DFT results

An In atom (bonded to 5 O at 2.15 to 2.32 Å and 1 N at 2.27 Å; bonded to the added N; 1.1 Å into the amorphous InGaZnO4 from the interface) at an O vacancy with added N (charge +1; 0.1 Å into the amorphous InGaZnO4 from the interface) in a stack of a-Al2O3/a-InGaZnO4 stack was studied in PBEsol ΔSCF on HSE06 geometries (remark: atoms' shifts narrowly missed their lab check; one small model of the interface; includes a wider rearrangement of the stack), where its In 3d core-level shift with respect to the mean binding energy in the interior of a-InGaZnO4 without the defect equals 0.05 eV, its ΔE_init(In 3d) relative to the mean binding energy inside defect-free a-InGaZnO4 equals 0.00 eV and its screening contribution to the In 3d binding-energy shift with respect to the average inside the a-InGaZnO4 without the defect equals 0.05 eV.